DFT results

* ZnCaSi (P63/mmc, hexagonal): anisotropic Eliashberg theory in PBEsol superconducting temperature by anisotropic Eliashberg theory 0.0 K
* CuAu3 (Pm-3m): anisotropic Eliashberg theory in PBEsol superconducting temperature by anisotropic Eliashberg theory 0.0 K
* AlBeCoLi (P4mm, tetragonal): anisotropic Eliashberg theory in PBEsol superconducting temperature by anisotropic Eliashberg theory 0.0 K
* C40 Sn2Hf: anisotropic Eliashberg theory in PBEsol superconducting temperature by anisotropic Eliashberg theory 0.0 K
* MoSi2-type Zr2Pd (I4/mmm): anisotropic Eliashberg theory in PBEsol superconducting temperature by anisotropic Eliashberg theory 0.4 K
* Al2PdRu (Fm-3m, cubic): anisotropic Eliashberg theory in PBEsol superconducting temperature by anisotropic Eliashberg theory 0.0 K
* La3NiPt4 (P-6): anisotropic Eliashberg theory in PBEsol superconducting temperature by anisotropic Eliashberg theory 0.0 K
* Sn3Pt2PdAc3 (P-62m, hexagonal): anisotropic Eliashberg theory in PBEsol superconducting temperature by anisotropic Eliashberg theory 0.0 K
* Cd3SrGe (I4mm, tetragonal): anisotropic Eliashberg theory in PBEsol superconducting temperature by anisotropic Eliashberg theory 0.0 K
* ZrSiS (zirconium silicon sulfide) (R-3m, rhombohedral): anisotropic Eliashberg theory in PBEsol superconducting temperature by anisotropic Eliashberg theory 0.4 K
* beta-tin-type InSb (I-4m2): anisotropic Eliashberg theory in PBEsol superconducting temperature by anisotropic Eliashberg theory 5.3 K [measured: InSb (like A5): superconducting temperature = 4.8 K (metastable, quenched from 170 kbar into liquid N2)]
* AlSrLi2 (Fm-3m, cubic): anisotropic Eliashberg theory in PBEsol superconducting temperature by anisotropic Eliashberg theory 3.3 K